{"formula": "Ru", "sg": "#194", "case": "(0001) cleavage through a layer of substitutional Te on Ru sites, 3.95 Te per nm² or 1 per 4 primitive cells of the plane, neutral cell, cut between atomic planes 2.13 Å apart", "xc": "RPBE on rescaled r²SCAN geometries", "remark": "not checked against measurements", "relaxed cleavage energy (sum over both faces) [J/m2]": 3.17}